First-principles data

Hf3NbRu2Zn2 in I4mm was studied in PET-OMAD-S (machine-learned potential), where its G_Hill equals 58.40 GPa, its VRH-averaged elastic modulus E equals 155.3 GPa, its highest Gamma-point phonon wavenumber of the calculated cell equals 213.4 1/cm, its Hf2RuZn–Nb2RuZn mixing energy (P4/mmm endmembers as reference) equals 21.39 meV/atom, its Voigt-Reuss-Hill Poisson ratio ν_VRH equals 0.330 and its v_L (polycrystal) equals 4.384 km/s.
TiMoHfC3 in P3m1 was studied in PET-OMat-S (machine-learned potential), where its G_Hill equals 51.92 GPa, its VRH-averaged elastic modulus E equals 141.1 GPa, its single-crystal elastic constant C11 equals 264.9 GPa, its single-crystal elastic constant C12 equals 186.9 GPa, its single-crystal elastic constant C13 equals 123.4 GPa and its single-crystal elastic constant C33 equals 178.4 GPa.
Ir7Cd in #225 was studied in PBEsol, where its G_Hill equals 173.8 GPa, its VRH-averaged elastic modulus E equals 444.3 GPa, its single-crystal elastic constant C11 equals 494.9 GPa, its single-crystal elastic constant C12 equals 253.5 GPa, its single-crystal elastic constant C44 equals 221.8 GPa and its Voigt-Reuss-Hill Poisson ratio ν_VRH equals 0.278.
V2IrC in R3m was studied in PET-OMAD-S (machine-learned potential), where its G_Hill equals 129.9 GPa, its VRH-averaged elastic modulus E equals 336.9 GPa, its single-crystal elastic constant C11 equals 456.9 GPa, its single-crystal elastic constant C12 equals 168.5 GPa, its single-crystal elastic constant C13 equals 185.9 GPa and its single-crystal elastic constant C33 equals 496.8 GPa.
Ga5Al3N7P in P3m1 was studied in MACE-MPA-0 (machine-learned potential), where its G_Hill equals 77.06 GPa, its VRH-averaged elastic modulus E equals 194.7 GPa, its single-crystal elastic constant C11 equals 248.4 GPa, its single-crystal elastic constant C12 equals 84.60 GPa, its single-crystal elastic constant C13 equals 71.83 GPa and its single-crystal elastic constant C33 equals 282.0 GPa.
Within PET-OMAD-S+D3(BJ) (machine-learned potential), BeGePAs in #9 is found to have a G_Hill of 53.85 GPa, a VRH-averaged elastic modulus E of 133.0 GPa, a Voigt-Reuss-Hill Poisson ratio ν_VRH of 0.235, a v_L (polycrystal) of 5.958 km/s, a speed of sound (shear waves, polycrystal) of 3.508 km/s and a Debye temperature from elastic constants of 443.3 K.
SrCa2Zr3N6 in #12 was studied in PET-OMat-S (machine-learned potential), where its G_Hill equals 112.8 GPa, its VRH-averaged elastic modulus E equals 273.7 GPa, its highest Gamma-point phonon wavenumber of the calculated cell equals 587.2 1/cm, its CaZrN2–SrZrN2 mixing energy (R-3m endmembers as reference) equals 12.47 meV/atom, its Voigt-Reuss-Hill Poisson ratio ν_VRH equals 0.213 and its v_L (polycrystal) equals 7.692 km/s.
Ba2MgF6 in I4/mmm was studied in PET-MAD-S 1.6+D3(BJ) (machine-learned potential), where its G_Hill equals 40.35 GPa, its VRH-averaged elastic modulus E equals 101.5 GPa, its single-crystal elastic constant C11 equals 143.3 GPa, its single-crystal elastic constant C12 equals 33.78 GPa, its single-crystal elastic constant C13 equals 44.44 GPa and its single-crystal elastic constant C33 equals 101.3 GPa.
Within EAM (force field), NiPt2Au9 in #12 is found to have a G_Hill of 32.53 GPa, a VRH-averaged elastic modulus E of 91.88 GPa, a highest Gamma-point phonon wavenumber of the calculated cell of 176.9 1/cm, a PtAu3–NiAu3 mixing energy (R-3m endmembers as reference) of -2.600 meV/atom, a Voigt-Reuss-Hill Poisson ratio ν_VRH of 0.412 and a v_L (polycrystal) of 3.384 km/s.
Within PBEsol, Sn2GeSi5 in P-42m is found to have a G_Hill of 45.93 GPa, a VRH-averaged elastic modulus E of 113.8 GPa, a single-crystal elastic constant C11 of 117.5 GPa, a single-crystal elastic constant C12 of 49.82 GPa, a single-crystal elastic constant C13 of 50.11 GPa and a single-crystal elastic constant C33 of 119.5 GPa.
As measured, BaTiO3 (P4mm) at ambient pressure has a Young's modulus of 110 GPa (ceramic, poled). As measured, BaTiO3 (tetragonal, P4mm) at ambient pressure has a shear modulus of 67 GPa (293 K, polycrystal average from single-crystal data). rhombohedral barium metatitanate (at 15 GPa) was studied in r2SCAN, where its G_Hill equals 145.0 GPa, its VRH-averaged elastic modulus E equals 363.2 GPa, its single-crystal elastic constant C11 equals 440.4 GPa, its single-crystal elastic constant C12 equals 148.3 GPa, its single-crystal elastic constant C13 equals 144.2 GPa and its single-crystal elastic constant C33 equals 443.3 GPa.
CdHg4Zn3Te8 in #160 was studied in PBEsol, where its G_Hill equals 16.39 GPa, its VRH-averaged elastic modulus E equals 43.74 GPa, its single-crystal elastic constant C11 equals 68.17 GPa, its single-crystal elastic constant C12 equals 32.12 GPa, its single-crystal elastic constant C13 equals 29.42 GPa and its single-crystal elastic constant C33 equals 78.44 GPa.
ZrPdGe2 in P4/nmm was studied in SevenNet-l3i5 (machine-learned potential), where its G_Hill equals 36.87 GPa, its VRH-averaged elastic modulus E equals 100.8 GPa, its single-crystal elastic constant C11 equals 162.0 GPa, its single-crystal elastic constant C12 equals 117.2 GPa, its single-crystal elastic constant C13 equals 102.8 GPa and its single-crystal elastic constant C33 equals 167.4 GPa.
Within PET-MAD-S 1.6 (machine-learned potential), W3VGeSi7 in #99 is found to have a G_Hill of 169.9 GPa, a VRH-averaged elastic modulus E of 394.1 GPa, a single-crystal elastic constant C11 of 350.8 GPa, a single-crystal elastic constant C12 of 122.9 GPa, a single-crystal elastic constant C13 of 85.30 GPa and a single-crystal elastic constant C33 of 453.0 GPa.
Within SevenNet-0 (machine-learned potential), Rb2NaZnF6 in Fm-3m is found to have a G_Hill of 17.50 GPa, a VRH-averaged elastic modulus E of 45.42 GPa, a single-crystal elastic constant C11 of 62.64 GPa, a single-crystal elastic constant C12 of 24.86 GPa, a single-crystal elastic constant C44 of 16.63 GPa and a Voigt-Reuss-Hill Poisson ratio ν_VRH of 0.298.
Within MACE-MPA-0 (machine-learned potential), Ba2Mg2As2O in #139 is found to have a G_Hill of 25.88 GPa, a VRH-averaged elastic modulus E of 62.07 GPa, a single-crystal elastic constant C11 of 77.11 GPa, a single-crystal elastic constant C12 of 33.62 GPa, a single-crystal elastic constant C13 of 16.40 GPa and a single-crystal elastic constant C33 of 42.86 GPa.
Within MACE-MPA-0 (machine-learned potential), SrAu2Zn2 in #139 is found to have a G_Hill of 15.05 GPa, a VRH-averaged elastic modulus E of 41.53 GPa, a single-crystal elastic constant C11 of 70.03 GPa, a single-crystal elastic constant C12 of 44.00 GPa, a single-crystal elastic constant C13 of 54.68 GPa and a single-crystal elastic constant C33 of 80.85 GPa.
MoCo2 in #227 was studied in EAM (force field), where its G_Hill equals 70.09 GPa, its VRH-averaged elastic modulus E equals 185.7 GPa, its single-crystal elastic constant C11 equals 247.9 GPa, its single-crystal elastic constant C12 equals 140.2 GPa, its single-crystal elastic constant C44 equals 83.63 GPa and its Voigt-Reuss-Hill Poisson ratio ν_VRH equals 0.324.
Sc2SnP in #166 was studied in SevenNet-0 (machine-learned potential), where its G_Hill equals 19.65 GPa, its VRH-averaged elastic modulus E equals 55.00 GPa, its single-crystal elastic constant C11 equals 106.8 GPa, its single-crystal elastic constant C12 equals 72.28 GPa, its single-crystal elastic constant C13 equals 80.21 GPa and its single-crystal elastic constant C33 equals 162.6 GPa.
Within MACE-MPA-0 (machine-learned potential), W4TaN5 in #187 is found to have a G_Hill of 176.3 GPa, a VRH-averaged elastic modulus E of 466.8 GPa, a single-crystal elastic constant C11 of 687.6 GPa, a single-crystal elastic constant C12 of 355.5 GPa, a single-crystal elastic constant C13 of 270.9 GPa and a single-crystal elastic constant C33 of 795.8 GPa.
Within MACE-MPA-0 (machine-learned potential), Fe3MgSn2 in P6/mmm is found to have a G_Hill of 43.09 GPa, a VRH-averaged elastic modulus E of 111.6 GPa, a single-crystal elastic constant C11 of 126.9 GPa, a single-crystal elastic constant C12 of 67.11 GPa, a single-crystal elastic constant C13 of 55.02 GPa and a single-crystal elastic constant C33 of 227.6 GPa.
Within PET-OMat-S (machine-learned potential), Ti3Pt3SnSi2 in #44 is found to have a G_Hill of 66.76 GPa, a VRH-averaged elastic modulus E of 174.8 GPa, a Voigt-Reuss-Hill Poisson ratio ν_VRH of 0.309, a v_L (polycrystal) of 5.120 km/s, a speed of sound (shear waves, polycrystal) of 2.690 km/s and a Debye temperature from elastic constants of 341.3 K.
Hg5Zn2S7 in #119 was studied in PBEsol, where its G_Hill equals 19.40 GPa, its VRH-averaged elastic modulus E equals 52.93 GPa, its single-crystal elastic constant C11 equals 95.45 GPa, its single-crystal elastic constant C12 equals 39.45 GPa, its single-crystal elastic constant C13 equals 58.17 GPa and its single-crystal elastic constant C33 equals 82.35 GPa.
Within MACE-MPA-0+D3(BJ) (machine-learned potential), Ba2MgSeO6 in Fm-3m is found to have a G_Hill of 77.31 GPa, a VRH-averaged elastic modulus E of 194.2 GPa, a single-crystal elastic constant C11 of 196.6 GPa, a single-crystal elastic constant C12 of 100.5 GPa, a single-crystal elastic constant C44 of 106.4 GPa and a Voigt-Reuss-Hill Poisson ratio ν_VRH of 0.256.
PdAgN2 in #194 was studied in MACE-MPA-0 (machine-learned potential), where its G_Hill equals 41.68 GPa, its VRH-averaged elastic modulus E equals 113.3 GPa, its single-crystal elastic constant C11 equals 165.2 GPa, its single-crystal elastic constant C12 equals 84.42 GPa, its single-crystal elastic constant C13 equals 117.8 GPa and its single-crystal elastic constant C33 equals 316.9 GPa.
IrPdAl4 in #12 was studied in MACE-MPA-0 (machine-learned potential), where its G_Hill equals 65.88 GPa, its VRH-averaged elastic modulus E equals 174.8 GPa, its Voigt-Reuss-Hill Poisson ratio ν_VRH equals 0.327, its v_L (polycrystal) equals 5.740 km/s, its speed of sound (shear waves, polycrystal) equals 2.911 km/s and its Debye temperature from elastic constants equals 398.6 K.
ZnAl2Se2S2 in #3 was studied in PET-OMat-S (machine-learned potential), where its G_Hill equals 29.51 GPa, its VRH-averaged elastic modulus E equals 73.56 GPa, its highest Gamma-point phonon wavenumber of the calculated cell equals 438.0 1/cm, its ZnAl2Se4–ZnAl2S4 mixing energy (P-42m endmembers as reference) equals 5.328 meV/atom, its Voigt-Reuss-Hill Poisson ratio ν_VRH equals 0.246 and its v_L (polycrystal) equals 4.966 km/s.
BeCdGe2As4 in #82 was studied in PET-OMat-S (machine-learned potential), where its G_Hill equals 33.27 GPa, its VRH-averaged elastic modulus E equals 83.92 GPa, its single-crystal elastic constant C11 equals 89.25 GPa, its single-crystal elastic constant C12 equals 43.43 GPa, its single-crystal elastic constant C13 equals 43.22 GPa and its single-crystal elastic constant C33 equals 88.72 GPa.
NaIn2I3 in Immm was studied in MACE-MPA-0 (machine-learned potential), where its G_Hill equals 4.58 GPa, its VRH-averaged elastic modulus E equals 12.48 GPa, its Voigt-Reuss-Hill Poisson ratio ν_VRH equals 0.362, its v_L (polycrystal) equals 2.232 km/s, its speed of sound (shear waves, polycrystal) equals 1.037 km/s and its Debye temperature from elastic constants equals 100.7 K.
PbMnF6 in R-3m was studied in PBEsol, where its G_Hill equals 19.75 GPa, its VRH-averaged elastic modulus E equals 53.85 GPa, its single-crystal elastic constant C11 equals 80.89 GPa, its single-crystal elastic constant C12 equals 55.81 GPa, its single-crystal elastic constant C13 equals 46.40 GPa and its single-crystal elastic constant C33 equals 143.4 GPa.
Within SevenNet-0 (machine-learned potential), Ga4AlAsSb4 in #160 is found to have a G_Hill of 17.72 GPa, a VRH-averaged elastic modulus E of 46.94 GPa, a single-crystal elastic constant C11 of 69.67 GPa, a single-crystal elastic constant C12 of 32.83 GPa, a single-crystal elastic constant C13 of 30.61 GPa and a single-crystal elastic constant C33 of 73.59 GPa.
BeZn2CdS4 in #111 was studied in PET-OMAD-S+D3(BJ) (machine-learned potential), where its G_Hill equals 31.99 GPa, its VRH-averaged elastic modulus E equals 84.77 GPa, its single-crystal elastic constant C11 equals 110.2 GPa, its single-crystal elastic constant C12 equals 68.30 GPa, its single-crystal elastic constant C13 equals 66.41 GPa and its single-crystal elastic constant C33 equals 104.1 GPa.